Computed values

compound & symmetry & case & functional & result \\
\hline
CsKNa2S2 & #99 & - & HSE06 hybrid DFT & computed band gap 3.33 eV \\
AuBiOSe & Cmme & - & HSE06 hybrid DFT & computed smallest direct gap 0.905 eV \\
Zn8SeTe7 & #156 & -1% (10-10) biaxial strain & DFT (PBEsol) & energy relative to the unstrained cell 1.652 meV/atom; mean in-plane stress, positive in tension -0.981 GPa \\
Ag2CdI4 & I-42m & +2.4% biaxial strain in the (100) plane, other dimensions held & HISS & computed band gap 3.40 eV \\